Simulation summary

| Crystal | Symmetry | System | Method | Remark | Result |
|---|---|---|---|---|---|
| Ni₅Ti | - | thin (010)-oriented layer, t ≈ 10 Å, outermost Ni atoms replaced with Pd | BEEF-vdW | - | density of states within about 0.2 eV of the Fermi energy 0.699 states/eV per atom |
| Sr₄LiB₃N₆ | Im3̄m, cubic | neutral N vacancy defect, 28-atom cell, chemical potentials of the pure elements | TM | doubtful: it includes the strain energy of another functional's geometry | E_f 3.84 eV |
| Sc₂SbTe | P4/mmm, tetragonal | substitutional P impurity at the Te site, substituted fraction x = 1/8 | HSE12s | - | density of states within about 0.4 eV of the Fermi energy 0.342 states/eV per atom |
| Ga₃Ni₃Zr₂Hf | Amm2, orthorhombic | - | PET-OMat-S (machine-learned potential) | - | enthalpy of formation -0.65 eV per atom |
| WRu2Si | - | (110) film, about 8 Å thick (on the ordered crystal's own axes), with Ni for the outermost Ru | HISS | doubtful | density of states within about 0.2 eV of the Fermi energy 0.368 states/eV per atom |
| V5Au | Cmmm | (100) surface, 8.7 Å film | DFT (PBEsol) | - | specific surface energy 2.58 J m-2 |
| Cu₄ScMg | F4̄3m, cubic | - | r2SCAN meta-GGA | - | enthalpy of formation -0.23 eV per atom |
| MgSiPAs | I2₁2₁2₁, orthorhombic | - | PET-MAD-S 1.6 (machine-learned potential) | - | enthalpy of formation -0.46 eV per atom |
| CdO | R3m, rhombohedral | substitutional N impurity at the O site (site 1 of 3), substituted fraction x = 1/12 | HSE06 hybrid DFT | - | computed ε(lowest unoccupied) − ε(highest occupied) 0.000 eV; total magnetization of the cell 1 μB; maximum atom-resolved spin moment 0.535 μB |
| Rh₂LaSbAs | P4/nmm, tetragonal | (100) surface, film 8.8 angstroms in thickness | r2SCAN meta-GGA | - | density of states within about 0.2 eV of the Fermi energy 0.534 states/eV per atom |
| CrW₂TiN₂ | P4mm, tetragonal | (110) surface, film 8.4 angstroms in thickness | r2SCAN+rVV10 | - | density of states within about 0.2 eV of the Fermi energy 0.378 states/eV per atom |
| In3AlAs2Sb2 | Amm2 | - | HSE06 hybrid DFT | - | computed largest eigenvalue gap in the neighborhood of the Fermi level 0.409 eV; computed ε(lowest unoccupied) − ε(highest occupied) 0.409 eV |